Crystal  Theory  Remark  Formation energy [eV]
Nb-doped HfO2 (polar phase, isolated dopant, Δμ(O) = −2 eV)  VASP (PBEsol, Makov-Payne)  Fermi level 2 eV below the conduction edge  0.326